Simulation summary

Compound; System; Theory; Remark; Result
ZrCr2–Si(111) interface; -; r2SCAN; -; interface energy -0.50 J m⁻²
ScPt(111) (Pm-3m)/Al2O3(0001) (R-3c); -; r²SCAN+rVV10; -; "closest atomic contact across the interface 2.30 Å; interface dipole potential step ΔV -0.09 eV"
TiIr3(110) (Pm-3m)/BAs(110) (F-43m); -; r²SCAN+rVV10; this method failed a lab check: work of separation; work of separation per unit area 4.03 J m⁻²
C occupying the Si site at the junction of C49 TiSi2(131) with Si(111); 1.3 × 10¹⁴ atoms per square centimeter; HSE06; "another sort of site lies lower; an idealized interface; the same calculation in r2SCAN failed its lab check"; "Schottky barrier height for electrons, φBn 0.84 eV; Schottky barrier height for holes 0.31 eV"
Cmcm Pd3Te2(010) on F-43m TiNiSn(110); -; r²SCAN+rVV10; this method failed a lab check: work of separation; work of separation per unit area 2.40 J m⁻²
Fe(110) on Si2N2O(010) (sinoite structure); -; r²SCAN+rVV10; -; interface spacing 1.68 Å
HfS3(001) (P21/m)/SrV2O6(101) (Pnma); -; r²SCAN+rVV10; -; "work of separation per unit area 0.40 J m⁻²; closest atomic contact across the interface 2.97 Å; interface dipole potential step ΔV -0.27 eV"
Pnma PtGe(101) on I4/mcm SrS2(112); -; r²SCAN+rVV10 with HSE06 band edges; this method failed a lab check: a barrier's change between two metals on one substrate; "electron barrier height 1.58 eV; hole barrier height 0.80 eV"